Computed values

According to HSE, Ag3SO4F (P-43m) (at 16 GPa) has a calculated band gap of 2.53 eV. According to SCAN0, AgCuHgSiSe4 (I-4, No. 82) has a volume of 23.7 Å³/atom.